First-principles data

| Compound | Space group | System | Method | Remark | Result |
|---|---|---|---|---|---|
| CsVP2S7 | C2 | - | r²SCAN | - | net moment 0.00 μB per atom |
| NaFeF3 | Cmcm | - | r²SCAN+U | - | nearest neighbours (Fe–F) 2.03 Å; nearest neighbours (Na–F) 2.30 Å |
| BaGa2SiS6 | P1 | - | r²SCAN | signs depend on the cell's orientation | piezoelectric strain coefficient (d11) 1.2 pC/N; piezoelectric strain coefficient (d12) 0.8 pC/N; piezoelectric strain coefficient (d13) 2.0 pC/N; piezoelectric strain coefficient (d14) -1.0 pC/N; piezoelectric strain coefficient (d15) -22.0 pC/N; piezoelectric strain coefficient (d16) 6.9 pC/N |
| BaMoO3 | C2221 | - | r²SCAN+U | - | rms displacement at 298 K (O, a) 0.096 Å; rms displacement at 298 K (O, b) 0.098 Å; rms displacement at 298 K (O, c) 0.093 Å |
| luzonite-type Ga0.75Al0.25As | - | - | r²SCAN | - | highest mode slope 6.3 cm-1/GPa; highest mode Gruneisen parameter 1.28; least Gruneisen parameter of modes from 50 cm-1 -1.1; bulk modulus 73 GPa |
| LiYGa4 | P-6m2 | - | HSE06+SOC | - | undoped carriers of each sign (300 K) 2.6e+20 per cm³; undoped carriers of each sign (600 K) 2.8e+20 per cm³; undoped carriers of each sign (900 K) 3.1e+20 per cm³ |
| ZnMnSeS | R3m | - | r²SCAN | without LO-TO splitting | top optical phonon 295 cm⁻¹ |
| BaAuAs | P63/mmc | - | r²SCAN+rVV10 | - | rms displacement at 298 K (Ba, c) 0.096 Å; rms displacement at 298 K (Ba, perpendicular to c) 0.098 Å; rms displacement at 298 K (Au, c) 0.104 Å; rms displacement at 298 K (Au, perpendicular to c) 0.103 Å; rms displacement at 298 K (As, c) 0.120 Å; rms displacement at 298 K (As, perpendicular to c) 0.084 Å |
| BaP8 | P-1 | n-type conduction | HSE06+SOC | - | Seebeck coefficient at 300 K (doping 1e+18 per cm³) -515 μV/K; Seebeck coefficient at 300 K (doping 1e+19 per cm³) -320 μV/K; Seebeck coefficient at 300 K (doping 1e+20 per cm³) -150 μV/K; Seebeck coefficient at 300 K (doping 1e+21 per cm³) -36 μV/K |
| Ca3Ni3PdO8 | R-3m | absolute temperature 300 K | r²SCAN+U | - | frequency below which heat is carried in 100 nm grains (50%) 105 cm-1; frequency below which heat is carried in 100 nm grains (90%) 231 cm-1 |
| TlLuTe2 | R-3m | absolute temperature 300 K | r²SCAN+rVV10 | - | cubic forces at classical thermal displacements percent of harmonic 22; four phonon percent of heat carrying phonons scattering 18; tunnelling percent of conductivity 6 |
| Na3MoO3F3 | R3 | - | r²SCAN | - | energy above hull 0.0 meV/atom; cohesive energy 4.64 eV/atom; density 3.42 g/cm³ |
| BeP2 | P21/c | n-type conduction | HSE06+SOC | - | highest power factor over relaxation time (300 K) 9.9 ×10¹⁰ W/(m K² s); highest power factor over relaxation time (600 K) 26 ×10¹⁰ W/(m K² s); highest power factor over relaxation time (900 K) 46 ×10¹⁰ W/(m K² s) |
| Sc2CoAl4Ge2 | I4/mmm | - | r²SCAN | - | resistivity rise at 300 K 0.38 % per K; resistivity at 77 K 2.6 μΩ cm; resistivity of 8nm wire along best of three axes at 300 K 36 μΩ cm; current weighted mean free path at 300 K 13 nm; Drude lifetime at 300 K 23 fs; electronic thermal conductivity by Wiedemann Franz at 300 K 32 W/(m K) |
| chalcopyrite ZnGeP2 | I-42d | Ge 3d core level, reference: germanium, in space group 227 | r²SCAN | - | binding energy from the valence band top 29.72 eV; binding energy shift 0.36 eV; initial state part of the shift 0.19 eV; screening part of the shift 0.17 eV |
| SrCa8Sb6 | R-3 | - | HSE06+SOC | - | undoped carriers of each sign (900 K) 1.1e+16 per cm³ |
| La2IrAu3Ge4 | P4mm | - | r²SCAN | - | phonon energy below which half of the resistivity at 77 K lies 7.2 meV |
| ordered CdTe0.75Se0.25 | P-43m | - | r²SCAN | - | band gap's slope at 300 K (by vibrations at a fixed lattice) -0.26 meV/K; band gap's zero point shift (by vibrations at a fixed lattice) -37 meV; band gap's shift at 300 K (by vibrations at a fixed lattice) -98 meV |
| Sc3ZnO | Cmcm | - | r²SCAN | - | resistivity rise at 300 K 0.37 % per K; resistivity at 77 K 7.2 μΩ cm; resistivity of 8nm wire along best of three axes at 300 K 33 μΩ cm; current weighted mean free path at 300 K 5.4 nm; Drude lifetime at 300 K 16 fs; electronic thermal conductivity by Wiedemann Franz at 300 K 14 W/(m K) |
| Ca3V2O3S4 | P63 | absolute temperature 600 K | r²SCAN | - | median free path (heat carriers) 5.4 nm; median speed (heat carriers) 2.3 km/s; median lifetime (heat carriers) 2.3 ps |
| Ba2MnTeO6 | Fm-3m | absolute temperature 600 K | r²SCAN+U | - | frequency below which heat is carried (50%) 72 cm-1; frequency below which heat is carried (90%) 213 cm-1 |
| byströmite (MgSb2O6) | - | hole-type charge carriers | r²SCAN+SOC | - | Seebeck coefficient at 900 K (doping 1e+18 per cm³) 700 μV/K; Seebeck coefficient at 900 K (doping 1e+19 per cm³) 502 μV/K; Seebeck coefficient at 900 K (doping 1e+20 per cm³) 306 μV/K; Seebeck coefficient at 900 K (doping 1e+21 per cm³) 134 μV/K |
| KScF4 | C2/m | - | r²SCAN | - | energy above hull 11 meV/atom; cohesive energy 5.29 eV/atom; density 2.65 g/cm³ |
| Sr2B2S5 | P1 | - | HSE | - | electronic permittivity 3.83; refractive index 1.96; birefringence 0.304; reflectance below the gap 0.105; electronic polarisability 25.8 Å³ per formula unit |